Computed values

We ran DFT-HSE06 on Zn12SiGe5O24 (P1, No. 1) (remark: doubtful: it includes the strain energy of another functional's geometry) and found that its mixing enthalpy with respect to R-3 Zn2SiO4 and R-3 Zn2GeO4 is 1.486 meV per atom.

When Zn6SiGe2O12 (P1, No. 1) is calculated with WC (remark: doubtful: it includes the strain energy of another functional's geometry), the mixing enthalpy with respect to R-3 Zn2SiO4 and R-3 Zn2GeO4 is 3.142 meV per atom.